Calculated properties

PtTe8 [Fmmm] by r²SCAN, from the optical spectrum => Drude plasma frequency 2.55 eV
Sr3Bi2Br2 [P4/nmm] by r²SCAN+rVV10, from the optical spectrum => Drude plasma frequency 3.49 eV
Ni2RuIr2 [C2/m] by r²SCAN+rVV10, from the optical spectrum => Drude plasma frequency 5.11 eV
Na5Mg3SbN [P4mm], wavelength: 800, thickness: 10 by r²SCAN, from the optical spectrum => Drude plasma frequency 3.25 eV
CsPrCuTe3 [Cmcm] by r²SCAN, from the optical spectrum => Drude plasma frequency 1.79 eV
Li4Bi3 [Immm], wavelength: 633, thickness: 10 by r²SCAN, from the optical spectrum => Drude plasma frequency 6.79 eV
LaIn14As [P4/mmm] by r²SCAN+rVV10, from the optical spectrum => Drude plasma frequency 7.11 eV
Na3AuB3H3 [Im-3] by r²SCAN, from the optical spectrum => Drude plasma frequency 1.67 eV
Ba3Bi2O [Cmcm] by r²SCAN+rVV10, from the optical spectrum => Drude plasma frequency 3.64 eV
Li3Cd [Pm-3m] by r²SCAN, from the optical spectrum => Drude plasma frequency 6.80 eV
Ba2SrLaZr2Ti2N8 [P4mm] by r²SCAN+rVV10, from the optical spectrum => Drude plasma frequency 2.44 eV
In2Pb2Bi2Te [R-3m] by r²SCAN, from the optical spectrum => Drude plasma frequency 4.07 eV
Na3SnBi2 [Fmmm] by r²SCAN+rVV10, from the optical spectrum => Drude plasma frequency 3.35 eV
RbNb3Se3 [P21/m], wavelength: 633, thickness: 10 by r²SCAN, from the optical spectrum => Drude plasma frequency 2.00 eV
Sc4SbSeBr4 [P2/c] by r²SCAN, from the optical spectrum => Drude plasma frequency 1.85 eV
Rb3CuAu3 [Cmcm] by r²SCAN, from the optical spectrum => Drude plasma frequency 3.36 eV
LiCu2InS4 [I-4] by r²SCAN+rVV10, from the optical spectrum => Drude plasma frequency 2.88 eV
CsBa5Ta4Nb2O18 [Pmmm] by r²SCAN, from the optical spectrum => Drude plasma frequency 3.95 eV
Mg5Hg3 [P63/mcm] by r²SCAN, from the optical spectrum => Drude plasma frequency 5.35 eV
CaTh3P4 [Pm-3m] by r²SCAN, from the optical spectrum => Drude plasma frequency 4.17 eV
Ca2Al3Zr14N19 [R3m] by r²SCAN, from the optical spectrum => Drude plasma frequency 1.52 eV
Pd5ZnS [P4/mmm] by r²SCAN, from the optical spectrum => Drude plasma frequency 2.87 eV
Zr2S [P63/mmc] by r²SCAN, from the optical spectrum => Drude plasma frequency 2.72 eV
TeSe [C2/m] by r²SCAN+rVV10, from the optical spectrum => Drude plasma frequency 8.12 eV
CaY3O2N2 [C2/m] by r²SCAN, from the optical spectrum => Drude plasma frequency 4.34 eV
Tm5As2S4 [P2/m], wavelength: 1064, thickness: 10 by r²SCAN, from the optical spectrum => Drude plasma frequency 3.13 eV